The Sn_Hf–Si_Hf center in monoclinic hafnium(IV) oxide (P2₁/c) (charge -1, spin 1/2, about C1 symmetry, nucleus: Sn with 6 O at 2.05 to 2.44 Å, part of the defect and with the most spin) was studied in r2SCAN on HSE06 geometries (remark: this charge is never the stable one), where its net spin on the atom (in its Voronoi cell) equals 0.404 electrons.